thermal ALD of ZrSi2 on Si-terminated ZrSi2(021) (axes c < a < b) from Zr(N(CH3)2)3Cp, then SiH4, doses: 10 Pa for 2 s then 100 Pa for 10 s, with 5 s purges | a mean-field microkinetic model on RPBE//rev-vdW-DF2 (worse than guessing on published processes) (remark: this model missed its lab check; the model has no sink for the precursor's carbon, so any that stays limits growth; no growth of ZrSi2; that may be false, as this functional puts deposition too far uphill; not yet steady) | net Si growth per cycle (400 °C): 0.025 atoms/nm² | net Zr growth per cycle (400 °C): 0.00 atoms/nm²